Calculated properties

CrAlTl<sub>2</sub>F<sub>6</sub> [I4/mmm, #139] (transition: Néel) was studied in r²SCAN linear response, where its Weiss temperature from linear-response exchange parameters equals -68 K, its linear-response magnon bandwidth W equals 6 meV and its magnon velocity from linear response equals 3.5 km s⁻¹. Within PBE+U linear response, FeCrBr6 [Fdd2] (transition: Curie) is found to have a Weiss temperature from linear-response exchange parameters of -107 K. FeCuLiF<sub>6</sub> [P2, #3] (transition: Curie) was studied in PBE+U linear response, where its Weiss temperature from linear-response exchange parameters equals -64 K, its linear-response magnon bandwidth W equals 88 meV and its spin-wave stiffness D from linear response equals 39 meV Å². MnMgGe [P4/nmm, #129] (transition: Néel) was studied in PBE linear response, where its Weiss temperature from linear-response exchange parameters equals 1532 K. Within PBE linear response, MgMnHg2 [Fm-3m] (transition: Curie) is found to have a Weiss temperature from linear-response exchange parameters of 445 K and a linear-response magnon bandwidth W of 92 meV. Within r²SCAN linear response, LaTiOsO6 [P42/m] (transition: Néel) is found to have a Weiss temperature from linear-response exchange parameters of -965 K. CuMnBaAs<sub>2</sub> [I-4m2, #119] (transition: Curie) was studied in PBE linear response, where its Weiss temperature from linear-response exchange parameters equals 25 K. PdCsF<sub>3</sub> [Pm-3m, #221] (transition: Néel) was studied in r²SCAN linear response, where its Weiss temperature from linear-response exchange parameters equals -945 K, its linear-response magnon bandwidth W equals 335 meV and its magnon velocity from linear response equals 128.7 km s⁻¹. Within PBE linear response, Heusler MnRh<sub>2</sub>Si (transition: Curie) is found to have a Weiss temperature from linear-response exchange parameters of 479 K, a linear-response magnon bandwidth W of 63 meV and a spin-wave stiffness D from linear response of 219 meV Å². Fe<sub>2</sub>BaO<sub>4</sub> [Ama2, #40] (transition: Néel) was studied in r²SCAN linear response, where its Weiss temperature from linear-response exchange parameters equals -1474 K, its linear-response magnon bandwidth W equals 182 meV and its magnon velocity from linear response equals 54.8 km s⁻¹. Within r²SCAN linear response, FeLaSrO<sub>4</sub> [I4mm, #107] is found to have a Weiss temperature from linear-response exchange parameters of -781 K. Within r²SCAN linear response, MoNbSr<sub>2</sub>O<sub>6</sub> [I4/m, #87] (transition: Néel) is found to have a Weiss temperature from linear-response exchange parameters of -898 K.